Calculated properties

Task: estimate the SevenNet-l3i5 (machine-learned potential) result for a neutral Si vacancy (site 2 of 4) in TaSi4C5 [P3m1] (40-atom cell, from the pure elements).
Answer: energy of formation 5.80 eV